[RPBE at r2SCAN's lattice] monoclinic hafnium dioxide [P21/c], S–H defect pair (S(O)–H(i)), charge +3, at a 3-fold site of O, C1 symmetry, local vibrational mode: the highest of 2, mainly a stretch of O-H: ν_harm = 3433 1/cm
[r2SCAN+rVV10] organosilicate glass (SiCOH) with two methyl groups to three Si (modelled as Si27C18O45H54), reaction Si-CH3 + H2 → Si-H + CH4 of one molecule with one Si-CH3 bond, at one 1.83 Å bond picked for a low transition state, with the attacked Si bonded to 3 O and 1 C, and the leaving C to 3 H and 1 Si at angles of 110°, 111° and 113° to the bond (remark: this method missed its lab check on reaction energies; the glass is a bond-switching model): reaction Gibbs energy including by-product desorption to the gas phase at 25 °C and 1 bar of each gas = 0.02 eV, reaction Gibbs energy including by-product desorption to the gas phase at 400 °C and 1 bar of each gas = -0.04 eV, reaction Gibbs energy including by-product desorption to the gas phase at 900 °C and 1 bar of each gas = -0.05 eV
[r2SCAN+rVV10] polar orthorhombic (Pca21) ZrO2 with N on 3.12% of the anion sites and compensating vacancies on 1.56% of the O sites, stress-free Zr32O61N2 supercell, uniform ferroelectric switching through the tetragonal phase: volume per cation site at the transition state = 33.99 Å3, theoretical band gap Eg (at the transition state) = 3.77 eV
[r2SCAN] amorphous In-Ga mixed oxide with a molar In-to-Ga ratio of 3:1, In atom (bonded to 5 O; to 6 O without the defect; 3.42 Å from the defect) at an O vacancy holding one H (charge +1; as H on metal; the missing O was bonded to 4 In; nearest metals In at 2.1 Å, In at 2.2 Å, In at 2.3 Å, In at 3.0 Å and Ga at 3.3 Å) (remark: not checked against measurements; a learned potential made the glass; without the cell's charged background, about 0.2 eV higher per unit of positive charge; with the core hole its sign may differ): In 1s binding energy shift in the initial-state approximation, relative to the In mean in the pristine film = 0.27 eV, defect-induced initial-state shift in the In 1s binding energy of the same atom = 0.15 eV
[transition-state theory on rev-vdW-DF2//r2SCAN+rVV10] pristine Ru(0001), reaction [C5H6O2]H* + Ti(NMe2)4 → [C5H6O2]Ti(NMe2)3* + HNMe2 (Ti(NMe2)4 = tetrakis(dimethylamido)titanium) at a full inhibitor layer of acetylacetone (enol) (bound by Hacac → C5H7O2* + ½ H2; 2.5 per nm²), A = 1.57 nm², P = 10 Pa (remark: not checked against measurements; with estimated vibrations): activation energy of the reaction from the adsorbed state, from the local Arrhenius slope at 250 °C = 0.45 eV, common logarithm of the forward reaction rate coefficient (per second, from the adsorbed state) at 250 °C = 3.8, base-10 logarithm of the reverse rate coefficient in s⁻¹ at 250 °C = 8.0, log10 of the probability of reaction per gas-surface collision at 250 °C = -8.6
[a collision-limit estimate on r2SCAN-D4//PBE0-D3(BJ)] the gas-phase reaction AgCl(vtms) → AgCl + SiMe3(vinyl), vtms: vinyltrimethylsilane (remark: not checked against measurements): log₁₀ of the upper-bound high-pressure-limit rate coefficient in s⁻¹ at 200 °C = 1.7, log₁₀ of the upper-bound high-pressure-limit rate coefficient in s⁻¹ at 300 °C = 4.6, log₁₀ of the upper-bound high-pressure-limit rate coefficient in s⁻¹ at 400 °C = 6.6
[B3LYP-D4/C-PCM with 12 explicit outer waters] [Hf(HPO4)(H2PO4)(OH)(H2O)3](aq), pentagonal bipyramidal, singlet, ligand bound by 3 phosphoryl O, protonated at phosphoryl O ×3; ligand, in any protonation state: phosphate: ⟨r(Hf–O_phosphoryl)⟩ = 2.155 Å, mean Hf–OH bond distance = 2.045 Å, mean Hf–O(aqua) distance = 2.249 Å, total number of HBs donated to the outer solvating waters = 7, number of H-bonds accepted from outer-shell waters = 7
[rev-vdW-DF2//r2SCAN+rVV10] MgCp2 adsorbed on β-Si3N4(0001) with 6.0 NH2 and 6.0 NH per nm², non-dissociative adsorption, θ = 0.67 nm⁻² (remark: not checked against measurements; partly dissociated, with a bond stretched by over 18%): adsorption energy (negative if bound) = -0.61 eV